First-principles data

According to r²SCAN, Fe4MnGe6 in C2, no. 5 has a density ρ of 7.20 g cm⁻³, a ΔE vs. competing phases of 174 meV/atom, a cohesive energy E_c of 4.00 eV per atom and a DOS(E_F) of 0.21 per eV per atom. According to r²SCAN, TbTiSi in P4/nmm has a density ρ of 6.26 g cm⁻³, a ΔE vs. competing phases of -33 meV/atom and a DOS(E_F) of 0.41 per eV per atom. According to r²SCAN, La3Si2 in P4/mbm, no. 127 has a density ρ of 5.55 g cm⁻³, a ΔE vs. competing phases of 12 meV/atom, a cohesive energy E_c of 4.93 eV per atom and a DOS(E_F) of 0.80 per eV per atom. Experiment gives it a density of 5.633 g/cm³ (X-ray). According to r2SCAN+rVV10, magnesium orthovanadate in Cmce, no. 64 has a density ρ of 3.55 g cm⁻³, a ΔE vs. competing phases of -30 meV/atom and a cohesive energy E_c of 5.81 eV per atom. As measured, it has a density of 3.473 g/cm³ (orthorhombic, calculated from unit cell, X-ray). At the r2SCAN+rVV10 level, Ca4As2S in I-42d shows a density ρ of 3.35 g cm⁻³, a ΔE vs. competing phases of 11 meV/atom and a cohesive energy E_c of 4.27 eV per atom. At the r2SCAN+rVV10 level, AlMg2AgSe4 in I-42m, no. 121 shows a density ρ of 4.12 g cm⁻³, a ΔE vs. competing phases of 10 meV/atom and a cohesive energy E_c of 3.75 eV per atom. At the r²SCAN level, NdFe4B4 in P42/n shows a density ρ of 6.98 g cm⁻³, a ΔE vs. competing phases of 47 meV/atom and a DOS(E_F) of 0.42 per eV per atom. At the r²SCAN level, CuAg2PSe4 in I-4, no. 82 shows a density ρ of 5.57 g cm⁻³, a ΔE vs. competing phases of 13 meV/atom and a cohesive energy E_c of 3.06 eV per atom.